Compound; Space group; System; Method; Density of states within about 0.2 eV of the Fermi level [states/eV per atom]
Ge6SiC; R3m, No. 160; +0.5% uniaxial strain parallel to [0001]; MS-B86bl; 0.061
CuGePS; R3m; -; LDA (VWN); 0.082
A15 tungsten; -; +1% uniaxial strain parallel to [110]; LDA; 0.320
HfPt2Ni; P4/mmm; -; HSE06; 0.121